Simulation summary

aqueous [La(SO4)(H2O)8]⁺, capped square antiprismatic, singlet, ligand bound by 1 sulfuryl O; ligand, in any protonation state: sulfate
functional: B3LYP-D4/C-PCM with no outer waters
La–O(sulphuryl) bond length: 2.635 Å
shortest lanthanum–water bond length: 2.623 Å
La–H2O bond length (max): 2.676 Å